Computed values

According to SevenNet-l3i5 (machine-learned potential), NbRu₂ (space group P6₃/mmc, #194) has a volume per atom of 15.4 Å3/atom.